Compound & Space group & Functional & Result \\
\hline
NaCs2As & Cmcm, no. 63 & the study of doping limits (r2SCAN+rVV10, against HSE06's band edges) & n-type doping limit below the CBM -0.75 eV \\
Zn3Mg2TeS4 & P21, no. 4 & the study of doping limits (r2SCAN, against HSE06's band edges) & n-type doping limit below the CBM 0.47 eV; Fermi-level limit for hole doping, measured upward from the top of the valence band 0.19 eV \\
ordered GaSb0.125As0.875 & F-43m, no. 216 & the study of doping limits (r2SCAN, against HSE06's band edges) & n-type doping limit below the CBM -0.55 eV; Fermi-level limit for hole doping, measured upward from the top of the valence band -0.77 eV \\
SnZnCu2Se2S2 & Fmm2, no. 42 & the study of doping limits (r2SCAN, against HSE06's band edges) & n-type doping limit below the CBM 0.35 eV; Fermi-level limit for hole doping, measured upward from the top of the valence band 0.01 eV \\
Cd2HgTe2Se & Cmc21, no. 36 & the study of doping limits (r2SCAN+rVV10, against HSE06's band edges) & n-type doping limit below the CBM -0.32 eV; Fermi-level limit for hole doping, measured upward from the top of the valence band -0.22 eV; lower of the two doping limits, each measured into the gap from its band edge -0.32 eV \\
MgPb2Se3 & P21/m, no. 11 & the study of doping limits (r2SCAN+rVV10, against HSE06's band edges) & n-type doping limit below the CBM 0.23 eV; Fermi-level limit for hole doping, measured upward from the top of the valence band -0.74 eV \\
ZrBaO3 & P63/mmc, no. 194 & the study of doping limits (r2SCAN, against HSE06's band edges) & n-type doping limit below the CBM 0.02 eV \\
InCd2AgSe4 & I-42m, no. 121 & the study of doping limits (r2SCAN, against HSE06's band edges) & n-type doping limit below the CBM -0.30 eV; Fermi-level limit for hole doping, measured upward from the top of the valence band 0.46 eV \\
Zn5MgO6 & C2/m, no. 12 & the study of doping limits (r2SCAN, against HSE06's band edges) & n-type doping limit below the CBM -0.13 eV; Fermi-level limit for hole doping, measured upward from the top of the valence band 0.59 eV \\
Sb2SeBr4 & P1, no. 1 & the study of doping limits (r2SCAN+rVV10, against HSE06's band edges) & n-type doping limit below the CBM 1.28 eV \\
Hg4BeSe5 & I-4 & the study of doping limits (r2SCAN+rVV10, against HSE06's band edges) & n-type doping limit below the CBM -0.51 eV \\
NbSbO4 & Pnna, no. 52 & the study of doping limits (r2SCAN, against HSE06's band edges) & n-type doping limit below the CBM 0.96 eV \\
MgIn2(P2S6)2 & P2 & the study of doping limits (r2SCAN+rVV10, against HSE06's band edges) & n-type doping limit below the CBM 0.61 eV \\
Sr2CuScO3Se & P4/nmm & the study of doping limits (r2SCAN, against HSE06's band edges) & n-type doping limit below the CBM 2.10 eV \\
CuGeAsS & R3m, no. 160 & the study of doping limits (r2SCAN, against HSE06's band edges) & n-type doping limit below the CBM -0.48 eV; Fermi-level limit for hole doping, measured upward from the top of the valence band -0.77 eV \\
La2O2Se & P-3m1 & the study of doping limits (r2SCAN, against HSE06's band edges) & n-type doping limit below the CBM -0.36 eV; Fermi-level limit for hole doping, measured upward from the top of the valence band -0.02 eV \\
Ge2Si & Imma, no. 74 & the study of doping limits (r2SCAN, against HSE06's band edges) & n-type doping limit below the CBM -0.57 eV; Fermi-level limit for hole doping, measured upward from the top of the valence band -1.66 eV \\
Sn2Cd2Sb3P & C2, no. 5 & the study of doping limits (r2SCAN+rVV10, against HSE06's band edges) & n-type doping limit below the CBM -0.36 eV; Fermi-level limit for hole doping, measured upward from the top of the valence band -0.13 eV \\
Sr3PbO4 & Fmm2 & the study of doping limits (r2SCAN, against HSE06's band edges) & n-type doping limit below the CBM 1.96 eV \\
In4SeS4 & Cm, no. 8 & the study of doping limits (r2SCAN+rVV10, against HSE06's band edges) & n-type doping limit below the CBM -0.60 eV \\
LiCu4Mg9BeAl5Te20 & I-4 & the study of doping limits (r2SCAN+rVV10, against HSE06's band edges) & n-type doping limit below the CBM 1.43 eV; Fermi-level limit for hole doping, measured upward from the top of the valence band 0.63 eV; lower of the two doping limits, each measured into the gap from its band edge 0.63 eV \\
WP4O12 & I-4, no. 82 & the study of doping limits (r2SCAN, against HSE06's band edges) & n-type doping limit below the CBM 0.62 eV \\
Ba4NaSb3 & Pnma, no. 62 & the study of doping limits (r2SCAN+rVV10, against HSE06's band edges) & n-type doping limit below the CBM -0.11 eV \\
B3 AlSb & - & the study of doping limits (r2SCAN+rVV10, against HSE06's band edges) & n-type doping limit below the CBM 0.00 eV \\
BaNb2O4 & Pbcm & the study of doping limits (r2SCAN, against HSE06's band edges) & n-type doping limit below the CBM 0.81 eV \\
SnAlCaN3 & Cc, no. 9 & the study of doping limits (r2SCAN, against HSE06's band edges) & n-type doping limit below the CBM 0.78 eV; Fermi-level limit for hole doping, measured upward from the top of the valence band 1.39 eV; lower of the two doping limits, each measured into the gap from its band edge 0.78 eV \\
Ba4HfO6 & R-3c & the study of doping limits (r2SCAN, against HSE06's band edges) & n-type doping limit below the CBM 0.56 eV \\
ordered KSb0.5As0.5 & P21/c, no. 14 & the study of doping limits (r2SCAN+rVV10, against HSE06's band edges) & n-type doping limit below the CBM -0.33 eV \\
Mg3Li2Ge2Se8 & P21, no. 4 & the study of doping limits (r2SCAN, against HSE06's band edges) & n-type doping limit below the CBM 0.59 eV; Fermi-level limit for hole doping, measured upward from the top of the valence band 1.12 eV; lower of the two doping limits, each measured into the gap from its band edge 0.59 eV \\
VCsN2 & Fd-3m, no. 227 & the study of doping limits (r2SCAN+rVV10, against HSE06's band edges) & n-type doping limit below the CBM -1.15 eV \\
CdRbBr3 & Pnma, no. 62 & the study of doping limits (r2SCAN, against HSE06's band edges) & n-type doping limit below the CBM -0.43 eV \\
BaSrCuH5 & Ama2 & the study of doping limits (r2SCAN+rVV10, against HSE06's band edges) & n-type doping limit below the CBM 0.49 eV \\